We ran rev-vdW-DF2 on the reaction Ta(CH3)3Cl2* + AlH3* → Ta(CH3)3Cl* + AlH3Cl* on Al-terminated Al3Ta(110) (remark: this method puts whole depositions too far uphill; an adsorbed state has a lower form, perhaps behind a barrier) and found that its energy of reaction with all species adsorbed separately is -1.77 eV.

When the reaction [CHO2]* + HfCl4 → Cl* + [CHO2]HfCl3 at a full inhibitor layer of HCOOH (bound by HCOOH + OH* → CHO2* + H2O; 4.1 per nm²), less one molecule per cell, on amorphous SiO2 surface with an OH density of 4.1 nm⁻² (A = 1.45 nm² per cell) is calculated with rev-vdW-DF2//r2SCAN+rVV10 (remark: not checked against measurements; one patch of a glass that a learned potential made; the slab has a lower form), the reaction energy from the separated reactants to the adsorbed products is -0.76 eV and the ΔE_r for non-interacting reactants going to non-interacting products is 0.18 eV.

When splitting of CCCCC* into CCC* + C2* on the mixed nickel/silicon-terminated NiSi(111) surface is calculated with optB88-vdW//rev-vdW-DF2 (remark: not checked against measurements; the surface itself rearranges), the energy of reaction with all species adsorbed separately is -0.45 eV.

When the reaction [C6H6N]* + AlMe3 → Me* + [C6H6N]AlMe2* (AlMe3 = trimethylaluminium) at a full inhibitor layer of aniline (bound by aniline → C6H6N* + ½ H2; 1.9 per nm²) on bare Ru(0001) (1.57 nm² cell) is calculated with optB88-vdW//r2SCAN+rVV10 (remark: not checked against measurements), the reaction energy from the separated reactants to the adsorbed products is -1.09 eV.